Simulation summary

Calculations on gaseous Pt(OAc)⁻ (singlet, rearranged, anion of: (acetato)platinum) with ωB97X-D3(BJ) yield a ZPVE of 1.383 eV, a lowest harmonic vibrational frequency of 100 cm-1 and a highest harmonic frequency of 3154 cm-1.

Calculations on an O atom (bonded to 2 In and 2 Ga; to 2 In and 1 Ga without the defect; 2.24 Å from the defect) at an O vacancy (charge 0; the missing O was bonded to 2 Ga and 1 Zn; nearest metals Ga at 1.6 Å, Zn at 1.6 Å, Ga at 1.7 Å, Zn at 3.1 Å and In at 3.3 Å) in InGaZnO4 (amorphous) with HSE06 on r²SCAN geometries (remark: such values missed their lab check; a learned potential made the glass) yield a ¹⁷O quadrupolar coupling constant C_Q of 3.86 MHz.

With r²SCAN+rVV10, we obtain for a gain peak (mostly the symmetric Si-H stretch of SiH2 bonded to Cl and Ge) in the infrared difference spectrum (after less before, reacting groups only, field normal to the surface, 20 cm-1 line width) of the step SiH2Cl2(g) → SiH2Cl* + Cl* (at two bonded surface atoms (bare Ge and bare Ge)) on otherwise H-saturated Si(110) surface (1.3 nm² per periodic cell) (remark: the product may have lower forms) a wave number (harmonic) of 2218 cm-1.

With HSE06 ΔSCF on r²SCAN+rVV10 geometries, we obtain for a surface O atom (bonded to Si, and to Si of the adsorbate; 0.3 Å below the adsorbate-free surface's top heavy atom) beside the adsorbed product of the step O-Si(nPr)Cl2* + H → O-Si(nPr)Cl* + HCl (earlier: Si(nPr)Cl3 binds at O-H and loses Cl as HCl) on (101) face of alpha-cristobalite SiO2 carrying 4.9 hydroxyls per square nanometre as single silanols (surface coverage 0.61 nm⁻²) (remark: its lab check passed, but had no case like this; the product may have lower forms) an O 1s core-level binding energy (CLBE, from the surface's pre-adsorption vacuum level, aligned to one measured peak) of 537.79 eV and an O 1s chemical shift referenced to the substrate's own O 1s line of -0.16 eV.

With r²SCAN+rVV10, we obtain for the etch step (*Ge)2(*GeCl)GeCl + Br2(g) → (*Ge)2GeBrCl + *GeBrCl (Br2 breaking the Ge-Ge dimer bond) on Ge(100)-(2×1):Cl with one Cl per dimer atom (A_cell = 1.28 nm²) (remark: this method missed its lab check on barriers; a lower path may exist) an energy barrier from the adsorbed reactants to the transition state of 0.40 eV, a ΔETS vs. isolated reactants of 0.19 eV, a reverse activation energy of 1.20 eV and an overall reaction barrier, taken as the greatest climb from any state to one after it of 0.40 eV.

Calculations on the Al-terminated θ-CuAl2(110) / CsCl-type IrAl(110) junction (sequence from the lowest layer up, 5:8 near-coincidence of surface cells, strains within 0.1%, 22° rotation between one crystal's close-packed rows and the next's) with PBEsol + Landauer transport (remark: the same calculation in r2SCAN missed its lab check on sharp joins of pure metals; an idealized interface; may not be converged; a lower structure may exist) yield a specific resistance (resistance × area) of 4.70 fΩ m², an average reflection probability for electrons incident from the lower CuAl2 of 84.2 %, a mean R for electrons entering the interface from the upper IrAl of 53.9 % and a Landauer G/A of 0.1469 ×10¹⁵ S/m².

Calculations on an ordered monolayer of the carboxylic acid C12H24O2 (R-COOH → RCOO* + ½ H2, R = undecyl) on (110) face of bare tungsten (grafting density 3.54 molecules/nm², 1 per simulation cell) with BEEF-vdW on rev-vdW-DF2 geometries (remark: not checked against measurements; a carboxylate has bent over, and binds through its carbon too) yield a reaction energy per molecule relative to the uncoated surface and gas-phase molecules (negative = favorable) of -2.38 eV.

Calculations on the Mn + Se system (two neutral atoms in free space) (lowest electronic state found, unrestricted calculation) with scalar-relativistic CCSD(T) (remark: less sure, as one determinant describes the pair poorly; unlike r2SCAN's) yield a number of excess majority-spin electrons at a distance of 1.1 Å of 1.

With r2SCAN, we obtain for migration of the Na(Zn)–V(Zn) pair in zincite (zinc oxide) (path: the lowest for long-range travel within one plane, charge -3) (remark: the pair may not be bound; not checked against measurements) a migration barrier of 1.16 eV.

With PBE0-D3(BJ)/SMD//B3LYP-D4, we obtain for aqueous Sn–N bond cleavage by H2O2 (O–O bond intact) in the Sn(OH)3-NHSn(OH)3 cluster model of an oxidized tin nitride surface (alternative path (not the lowest found) with the incoming ligand adding to the metal first, 3 extra explicit waters, 1 M etchant) (remark: this method missed its lab check; the metal has fewer neighbors than in many solids, so may react far more easily than its film; the metal may hold too few waters; ωB97M-V's barriers on metals are below measured ones; forms with a further bridge, which can be much lower, were left out) an overall free-energy barrier ΔG‡ (25 °C, largest climb from the reactants or any earlier minimum) of 102.0 kJ mol⁻¹.

Calculations on S-doped Σ13 (510)[001] symmetric tilt grain boundary in bcc Mo (substitutional at a Mo site 1.3 Å from the GB plane, one solute per 0.76 nm²) with r2SCAN (remark: this method missed its lab check) yield an E_seg vs. substitutional solute in bulk Mo (E_seg < 0: segregation favored) of -2.42 eV.

With PBEsol on r²SCAN geometries, we obtain for an extra Sb atom in organosilicate glass (SiCOH) with one methyl group to each Si (mean over cells' lowest sites) (remark: not checked against measurements; the glass is a bond-switching model) a trap level Et − Ev (+2/+1) of 0.08 eV, a trap level Et − Ev (+1/0) of 2.13 eV and a trap level Et − Ev (0/-1) of 3.91 eV.

Calculations on 2H-phase WS2 (P63/mmc) with 3.12% Nb-for-W substitution (dopant concentration 5.7×10²⁰ cm⁻³) (periodically doped bulk layered solid, neutral dopants, cell held at the pristine r2SCAN+rVV10 size and shape, no spin-orbit interaction) with LAK on r²SCAN+rVV10 geometries (remark: not checked against measurements) yield an energy of the conduction valley at 0.25 of the way from K to H relative to the band edge (undoped host) of 0.163 eV and a change on doping in the energy of the conduction valley at 0.25 of the way from K to H relative to the band edge of 0.017 eV.

Calculations on adsorbed CH3Cl on the Ni-terminated (100) surface of δ-Ni2Si (axis convention b < a < c) with RPBE//rev-vdW-DF2 (remark: the same calculation in rev-vdW-DF2 missed its lab check on binding energies) yield a harmonic-oscillator adsorption free energy at 10 Pa, 200 °C of 0.86 eV, a harmonic-oscillator adsorption free energy at 10 Pa, 300 °C of 1.08 eV and a harmonic-oscillator adsorption free energy at 10 Pa, 400 °C of 1.29 eV.

With r2SCAN, we obtain for a Zn atom (bonded to 4 O; 3.61 Å from the defect) at an O vacancy (charge +2; the missing O was bonded to 3 In and 1 Zn; nearest metals In at 2.4 Å, Zn at 2.5 Å, In at 2.6 Å, In at 2.6 Å and In at 3.4 Å) in amorphous In-Ga-Zn oxide (In:Ga:Zn = 2:1:1) (remark: not checked against measurements; a learned potential made the glass; without the cell's charged background, about 0.2 eV higher per unit of positive charge; with the core hole its sign may differ) a ΔEB(Zn 1s, initial state) with respect to the pristine-film Zn average of 0.19 eV and an initial-state ΔBE(Zn 1s) vs. the same atom without the defect of 0.03 eV.

With HSE06, we obtain for fluorine atom replacing sulfur in a free-standing 1T-SnS2 monolayer (remark: such sites, shapes and spins missed their lab check) a total spin magnetization for charge state -1 of 0.0 μB, a d_min(F–Sn) in charge state -1 of 2.21 Å and a F Bader charge, charge state -1 of -0.81 e.

Calculations on SiH3(NMe2) adsorbed on bare β-Ga2O3(010) (non-dissociative adsorption, θ = 0.73 nm⁻²) with r²SCAN+rVV10 (remark: the surface is metastable, as it has a lower form; at best metastable, as a reacted form is lower in r2SCAN+rVV10) yield a surface deformation energy of 1.34 eV, an adsorbate distortion energy of 2.64 eV, an adsorbate-surface interaction energy E_int at the adsorbed geometry of -6.56 eV and a nonlocal dispersion component of E_ads of -0.46 eV.

With B2GP-PLYP-D3(BJ)//ωB97X-D3(BJ), we obtain for the gas-phase dissociative ionization e⁻ + CH2Ph → Ph⁺ + CH2 + 2 e⁻ (parent molecule: benzyl radical) (remark: not checked against measurements; spin-contaminated) a thermodynamic threshold (T = 0 K) of 13.29 eV.

With PBEsol, we obtain for wurtzite GaN alloyed with B at 4.17% of the cation sites ((0001) film, εxx = εyy = -2%, single SQS cell (Ga46B2N48), single ferroelectric domain) (remark: not checked against measurements) an e33 of 0.49 C/m2, an e31 of -0.61 C/m2, an e15 of -0.39 C/m2 and a piezoelectric stress constant e31,f of a clamped thin film of -0.73 C/m2.

With optB88-vdW//r²SCAN+rVV10, we obtain for the reaction OH* + EtSH → SEt* + H2O (EtSH = ethanethiol) on a-HfO2 with a surface OH coverage of 6.7 per nm² (in-plane cell area 1.19 nm²) (remark: r2SCAN+rVV10 missed its lab check on barriers; an approximate top, which may be no true saddle; one patch of a glass that a learned potential made) an Ea from the adsorbed state of 0.48 eV and a saddle-point energy relative to the isolated reactants of -0.51 eV.

With r²SCAN+rVV10//rev-vdW-DF2, we obtain for CCCC* dissociation to 2 C2* on the Si termination of NiSi2(111) (remark: the same calculation in rev-vdW-DF2 missed its lab check; the surface itself rearranges) a forward activation barrier from the adsorbed reactant of 0.75 eV.

With r²SCAN+rVV10//rev-vdW-DF2, we obtain for Al(Me-amd)I* → Al(Me-amd)* + I* on the Al/Ir-terminated IrAl(110) surface (Me-amd: N,N'-dimethylacetamidinate) (remark: the same calculation in rev-vdW-DF2 missed its lab check) a forward activation barrier from the adsorbed reactant of 0.10 eV.

With rev-vdW-DF2, we obtain for the reaction BN(C(CH3)(NCH3))(CH3)* → Me-amd* + B* on Rh(111) (Me-amd: N,N'-dimethylacetamidinate) a stretched B-N bond length in the TS geometry (bond breaking) of 2.47 Å, an absolute value of the transition-state imaginary frequency, frozen slab of 59 cm-1, a transition-state net Bader charge of the adsorbate of 0.15 e and a ΔZPE‡ (forward) of -0.05 eV.

With rev-vdW-DF2, we obtain for Ti(cyclo[CCHCHCHCH])Cp adsorbed on Si-terminated C54-TiSi2(111) a net Bader charge of the adsorbate of -0.27 e, a work function change upon adsorption at one adsorbate per 1.82 nm² of -0.74 eV and an upper end of the adsorbate's harmonic vibrational spectrum of 3156 cm-1.

With r²SCAN+rVV10, we obtain for a C atom (in C5H5Mg; bonded to H, 2 C and Mg; one of 5 alike) of reacted MgCp2 (split into C5H5Mg (on Cu) and C5H5 (on Cu)) on clean (111) surface of copper (surface coverage 1.14 nm⁻²) (remark: other products may be lower) a bond length d(C-H) of 1.08 Å, a C–C bond length of 1.42 Å, a bond length d(C-Mg) of 2.34 Å and a height relative to the topmost heavy atom of the surface before adsorption of 4.2 Å.

Calculations on pyridine adsorbed on bare bixbyite In2O3(111) (non-dissociative adsorption, θ = 0.56 nm⁻²) with RPBE-D3//r²SCAN+rVV10 yield an adsorption energy, negative when adsorption is favourable of -1.07 eV.

With ωB97M-V//PBE0-D3(BJ), we obtain for the gas-phase reaction Sn(NH2)2(NMe2)2 → Sn(NH2)(NMe2)2 + NH2 (remark: not checked against measurements) a bond dissociation enthalpy at 298 K of 299.9 kJ mol⁻¹, a ΔGr at 298 K and 1 bar of 251 kJ mol⁻¹, a ΔGr at 500 K and 1 bar of 216 kJ mol⁻¹ and a ΔGr at 700 K and 1 bar of 182 kJ mol⁻¹.

With transition-state theory on ωB97M-V//PBE0-D3(BJ), we obtain for the gas-phase reaction ScEt3 → ScHEt2 + C2H4 (remark: not checked against measurements; the saddle lies below the separated products) a log10 of the high-pressure-limit rate constant in s⁻¹ at 200 °C of 3.5, a log10 of the high-pressure-limit rate constant in s⁻¹ at 300 °C of 5.1 and a log10 of the high-pressure-limit rate constant in s⁻¹ at 400 °C of 6.3.

Calculations on Hf substituting for one Co atom 1.9 Å beneath the (0001) surface of ferromagnetic Co with r²SCAN+rVV10 on rescaled rev-vdW-DF2 geometries (remark: the same calculation in rev-vdW-DF2 missed its lab check on pure metals) yield an E_f(Hf_Co) vs. solid Hf and FM bulk Co of 0.31 eV and a ΔE_seg (this site minus the equivalent site at 4.0 Å depth) of -0.09 eV.

With HSE06 on r²SCAN geometries, we obtain for a Ga atom (neighbours O at 1.86, 1.91 and 1.91 Å; H at 1.95 Å; nearest metal Ga at 2.96 Å; 1.69 Å from the defect) with the most spin in its sphere at an O vacancy holding one H (charge 0; as H on metal; the missing O was bonded to 3 Ga; nearest metals Ga at 1.7 Å, Ga at 2.2 Å, Ga at 2.3 Å, Zn at 3.2 Å and Ga at 3.5 Å) in amorphous gallium zinc oxide with an atomic Ga:Zn ratio of 5:1 (remark: a learned potential made the glass; this form is never the stable one in HSE06) a Ns↑ − Ns↓ in the atom's PAW sphere of 0.144 electrons, a spin-up minus spin-down p occupancy of the atom's PAW sphere of 0.097 electrons and a d spin density integrated over the atom's PAW sphere of 0.006 electrons.

With r²SCAN ΔSCF on r²SCAN+rVV10 geometries, we obtain for a C atom (bonded to 3 H and Si; C-Si 1.86 Å; one of 4 alike) of intact adsorbed SiMe3(NHSiMe3) on Ru(0001)-p(2×2)-O (θ = 1/4, hcp sites) (surface coverage 0.99 nm⁻²) (remark: not checked against measurements) an initial-state part of the C 1s shift (relative to C bonded to 3 H and Si in gaseous SiMe3(NHSiMe3), after adding the adsorbate-free surface's work function) of 1.06 eV.

Calculations on the vacancy–vacancy complex (V(O)–V(O)) in alpha-aluminum oxide (charge 0, atom: Al with 4 O at 1.87 to 2.06 Å, 1.7 Å from the defect) with PBEsol ΔSCF on r²SCAN geometries (remark: such values missed their lab check, which had only other elements) yield a ΔEB(Al 2p) relative to the perfect crystal of -0.78 eV.